Within LAK ΔSCF on r²SCAN geometries, a Zn atom (neighbours O at 1.90, 1.95, 2.06 and 2.08 Å; nearest metal Ga at 2.73 Å) in amorphous InGaZnO_x (In/Ga/Zn molar ratio 1/2/1) (defect-free, melt-quenched sample 4) (remark: not checked against measurements; a learned potential made the glass) is found to have a ΔBE(Zn 2p) relative to the Zn mean in the defect-free film of 0.19 eV.

A Zn atom (neighbours O at 1.84, 1.86 and 1.87 Å; nearest metal Ga at 3.04 Å; 2.29 Å from the defect) at an O vacancy (charge +2; the missing O was bonded to 1 In and 3 Zn; nearest metals In at 2.2 Å, Zn at 2.3 Å, Zn at 2.4 Å, Zn at 2.5 Å and Ga at 3.6 Å) in underdense amorphous InGaZnO4 of density 5.24 g/cm³ was studied in LAK ΔSCF on r²SCAN geometries (remark: not checked against measurements; a learned potential made the glass; includes a lasting rearrangement of the glass; without the cell's charged background, about 0.2 eV higher per unit of positive charge), where its ΔBE(Zn 2p) relative to the Zn mean in the defect-free film equals 0.27 eV.

A Zn atom (neighbours O at 1.92, 1.98, 2.15, 2.22 and 2.30 Å; nearest metal Ga at 2.80 Å; 3.67 Å from the defect) at interstitial H (charge +1; as a hydroxyl; nearest metals Zn at 2.4 Å, Ga at 2.4 Å, Ga at 2.5 Å, Ga at 2.5 Å and Zn at 2.6 Å) in amorphous InGaZnO_x (In/Ga/Zn molar ratio 1/3/6) was studied in r²SCAN ΔSCF (remark: not checked against measurements; a learned potential made the glass; includes a lasting rearrangement of the glass; without the cell's charged background, about 0.2 eV higher per unit of positive charge), where its ΔBE(Zn 2p) relative to the Zn mean in the defect-free film equals -0.25 eV.

Within LAK ΔSCF on r²SCAN geometries, a Zn atom (neighbours O at 2.07, 2.10, 2.13 and 2.27 Å; H at 1.67 Å; nearest metal In at 2.80 Å; 1.67 Å from the defect) at an O vacancy holding one H (charge -1; as H on metal; the missing O was bonded to 1 In and 3 Zn; nearest metals Ga at 1.5 Å, In at 1.8 Å, Zn at 2.5 Å, Zn at 2.6 Å and Zn at 3.3 Å) in amorphous In-Ga-Zn oxide (In:Ga:Zn = 1:1:4) (remark: not checked against measurements; a learned potential made the glass; metals trap two of the electrons, and in HSE06 such forms are almost never as stable as charge +1; without the cell's charged background, about 0.2 eV higher per unit of positive charge) is found to have a ΔBE(Zn 2p) relative to the Zn mean in the defect-free film of 0.38 eV.

Within HSE06 ΔSCF on r²SCAN geometries, a Zn atom (neighbours O at 1.94, 1.95 and 1.96 Å; H at 1.78 Å; nearest metal Zn at 3.12 Å; 1.78 Å from the defect) at an O vacancy holding two H (charge 0; as two H on metals; the missing O was bonded to 4 In; nearest metals In at 2.3 Å, In at 2.6 Å, In at 2.6 Å, In at 2.8 Å and Zn at 3.0 Å) in a-InZnO (In:Zn = 1:2) (remark: not checked against measurements; a learned potential made the glass) is found to have a ΔBE(Zn 2p) relative to the Zn mean in the defect-free film of 0.10 eV.

Within PBEsol ΔSCF on HSE06 geometries, a Zn atom (bonded to 4 O at 1.99 to 2.02 Å; 1.0 Å into the amorphous InGa3Zn2O8 from the interface) in a stack of a-HfO2/a-InGa3Zn2O8 stack (remark: atoms' shifts narrowly missed their lab check; one small model of the interface) is found to have an EB − ⟨EB⟩ for Zn 2p (average taken inside the amorphous InGa3Zn2O8) of 0.08 eV, a Zn 2p XPS shift (initial-state part, referenced to the average peak position inside the amorphous InGa3Zn2O8 film) of 0.24 eV and a final-state (relaxation) component of the Zn 2p chemical shift referenced to the mean peak position inside the amorphous InGa3Zn2O8 of -0.16 eV.

Within LAK ΔSCF on r²SCAN geometries, a Zn atom (neighbours O at 1.94, 1.94, 2.03, 2.25 and 2.27 Å; nearest metal Zn at 2.94 Å; 2.42 Å from the defect) at interstitial H (charge +1; as a hydroxyl; nearest metals Zn at 2.4 Å, In at 2.5 Å, Zn at 2.6 Å, In at 2.6 Å and In at 2.7 Å) in a-InZnO (In:Zn = 1:1) (remark: not checked against measurements; a learned potential made the glass; without the cell's charged background, about 0.2 eV higher per unit of positive charge) is found to have a ΔBE(Zn 2p) relative to the Zn mean in the defect-free film of -0.15 eV.

A defect pair of a zinc vacancy and sulfur substituting for oxygen in zinc monoxide (charge 0, atom: Zn with 3 O at 1.97 to 1.98 Å and 1 S at 2.36 Å, 2.0 Å from the defect) was studied in PBEsol ΔSCF on r²SCAN geometries (remark: such values missed their lab check, which had only other elements), where its ΔEB(Zn 2p) relative to the perfect crystal equals 0.25 eV.